DFT results

Within r2SCAN+U+rVV10, averaged at 300 K, InCrO₃ (#161) is found to have an average hole effective mass of 3.32 m_0.
ThTeO₅ (#15) was studied in r2SCAN, averaged at 300 K, where its average hole effective mass equals 2.80 m_0.
Within r2SCAN+rVV10, averaged at 300 K, hexagonal potassium antimonide is found to have an average hole effective mass of 4.24 m_0.
Within r2SCAN+rVV10, averaged at 300 K, Cs₂NiO₂ (#139) is found to have an average hole effective mass of 6.54 m_0.
Within r2SCAN, averaged at 300 K, Ba₂ThSnO₆ (#148) is found to have an average hole effective mass of 1.58 m_0.
Rb3Au3Sb2 (R-3m) was studied in r2SCAN, averaged at 300 K, where its average hole effective mass equals 0.567 m_0.
Within r2SCAN+rVV10, averaged at 300 K, HgAl₂O₄ (#227) is found to have an average hole effective mass of 1.15 m_0.
Within r2SCAN+rVV10, averaged at 300 K, CuHfTaS5 (Cmc21) is found to have an average hole effective mass of 0.45 m_0.
Within r2SCAN+rVV10, averaged at 300 K, LiBaBi (#194) is found to have an average hole effective mass of 0.36 m_0.
Within r2SCAN, averaged at 300 K, GeTe₃I₂ (#164) is found to have an average hole effective mass of 0.79 m_0.